Computed values

## PbPd6Bi [P4/mmm]
BEEF-vdW results
volume: 18 Å³/atom

## LN-type zinc metastannate
HSE06 results
volume: 11 Å³/atom